DFT results

Compound & Symmetry & Theory & Atomic volume [Å^3/atom] \\
\hline
YRhH3 & Pm-3m & r2SCAN & 9.7 \\
Na2Sn2O3 & R32 & HSE06 & 17.8 \\
S3 Sr1 & Imm2 & r2SCAN & 27.4 \\
As3 Ir1 Si1 & P2$_1$ & r2SCAN & 18.5 \\
(NO2)H3F4 & P1 & rev-vdW-DF2 & 11.3 \\
Hg3 Ir1 Tm4 & P4/mmm & r2SCAN & 22.6 \\
LiY2Pb6 & Fm-3m & r2SCAN & 27.7 \\
Mg1 Sc1 Te2 & P$\bar{3}$m1 & r2SCAN & 26.0 \\